## sphalerite-structure Al0.83Sc0.17N:In (12.5 at.% of cations), zero stress, one Al34Sc8In6N48 special quasirandom structure (SQS)
r2SCAN+rVV10 results
volume/cation: 23.12 Å3

## polar orthorhombic (Pca21) HfO2 with Zr on 50% of the cation sites, with the dopants filling adjacent cation planes in turn, normal to the polar phase's b axis, stress-free, Hf16Zr16O64 cell, uniform polarization reversal with the polar and spacer layers swapping roles
r2SCAN+rVV10 results
remark: another path to the same state is lower
cell volume per cation at the saddle point: 35.76 Å3
calculated electronic band gap (at the transition state): 5.2 eV

## polar orthorhombic (Pca21) HfO2 with Y on 3.12% of the cation sites and Nb on 3.12% of the cation sites, zero stress, one Hf30YNbO64 special quasirandom structure (SQS)
r2SCAN+rVV10 results
volume/cation: 33.22 Å3
average polar distortion amplitude per anion, measured from the fluorite positions: 0.286 angstrom

## vacancy-compensated Sc-doped Pca2₁ ZrO2, Sc on 6.25% of cation sites and vacancies on 1.56% of O sites, coherent with the (001) plane of the polar phase at +3% biaxial strain, in its own most stable orientation, one SQS supercell (Zr30Sc2O63)
r2SCAN+rVV10 results
volume/cation: 35.09 Å3
in-plane film stress, averaged over the two in-plane directions (tensile > 0): 8.4 GPa

## charge-compensated La/Gd co-doped polar orthorhombic ZrO2 (Pca2_1) with La on 3.12% and Gd on 3.12% of cation sites and vacancies on 1.56% of O sites, zero stress, one Zr30LaGdO63 special quasirandom structure (SQS)
r2SCAN+rVV10 results
volume/cation: 34.38 Å3
average polar distortion amplitude per anion, measured from the fluorite positions: 0.281 angstrom

## vacancy-compensated B-doped Pca2₁ Hf0.5Zr0.5O2, B on 12.5% of cation sites and vacancies on 3.12% of O sites, fully relaxed, one Hf14Zr14B4O62 SQS, lowest unconstrained polarization switching pathway found for 32 f.u.
r2SCAN+rVV10 results
cell volume per cation at the saddle point: 33.49 Å3
calculated electronic band gap (at the transition state): 4.3 eV

## orthorhombic Pca2₁ HfO2, (101) film, in-plane biaxial strain -1%, best (lowest) unconstrained path found for reversing P in 32 f.u.
r2SCAN+rVV10 results
cell volume per cation at the saddle point: 32.55 Å3
calculated electronic band gap (at the transition state): 5.0 eV

## wurtzite GaN with B on 4.17% of the cation sites, (0001) film at -3% biaxial strain, one quasi-random Ga46B2N48 cell
r2SCAN+rVV10 results
volume/cation: 21.07 Å3
c-to-a ratio: 1.705
average internal structural parameter u: 0.3688
in-plane film stress, averaged over the two in-plane directions (tensile > 0): -15.5 GPa

## P42/nmc-phase Hf0.5Zr0.5O2 whose cation sites are 6.25% Y and whose O sites are 1.56% vacant, the vacancies compensating the dopant, coherent with the (111) plane of the polar phase at -1% biaxial strain, in its own most stable orientation, one SQS supercell (Hf15Zr15Y2O63)
r2SCAN+rVV10 results
volume/cation: 33.42 Å3
in-plane film stress, averaged over the two in-plane directions (tensile > 0): -1.3 GPa

## wurtzite Al0.75Sc0.25N with In on 4.17% of the cation sites, stress-free, one quasi-random Al34Sc12In2N48 cell, lowest unconstrained path found for polarization reversal in 48 formula units
r2SCAN+rVV10 results
cell volume per cation at the saddle point: 23.15 Å3
c/a at the transition state: 1.555
calculated electronic band gap (at the transition state): 3.2 eV

## wurtzite GaN alloyed with Ca and Sn at 16.7% and 16.7% of the cation sites, respectively, zero stress, one Ga32Ca8Sn8N48 special quasirandom structure (SQS)
r2SCAN+rVV10 results
volume/cation: 25.68 Å3
c-to-a ratio: 1.607
average internal structural parameter u: 0.3806

## P42/nmc-phase ZrO2 whose cation sites are 18.8% Gd and whose O sites are 4.69% vacant, the vacancies compensating the dopant, zero stress, one Zr26Gd6O61 special quasirandom structure (SQS)
r2SCAN+rVV10 results
remark: nearer to cubic than to tetragonal
volume/cation: 34.35 Å3